First-principles data

Formula, Symmetry, Case, Functional, Remark, Density [g/cm³], Volume change from the perfect crystal with as many sites (uncertain by 0.5 points or more) [%]
NiAl intermetallic, Pm-3m, "B randomly substituted for Al, 6% of Al sites, equivalent to 2.8 per 100 total lattice sites", DFT (PBEsol), many defects may have changed form on relaxing, 6.09, -1.1
CuAl₂ intermetallic, I4/mcm, "Ni randomly substituted for Cu, 74% of Cu sites, equivalent to 24.8 per 100 total lattice sites", DFT (PBEsol), -, 4.56, -4.6